Simulation summary

Q: What does r2SCAN give for neutral antisite chlorine on the nitrogen sublattice in Sr2N2Cl (C2/c, no. 15) (30-atom supercell, referenced to the pure elements)?
A: The E_f is 0.59 eV.

Task: estimate the r2SCAN result for the CdSn2As2 (11-20) surface (R-3m, no. 166) (8.1 Å slab).
Answer: calculated band gap E_g 0.00 eV

Task: estimate the r2SCAN result for antimony replacing chromium (site 2 of 2) in Cr2MoVO6 (R3, no. 146) (site fraction 1/8) (remark: doubtful: it includes the strain energy of another functional's geometry).
Answer: substitution energy E_sub 4.34 eV

Q: What does HSE06+D3 give for a nanosheet of Lu2CAt2 (P-3m1, no. 164) (3-layer)?
A: The ionization energy is 4.68 eV.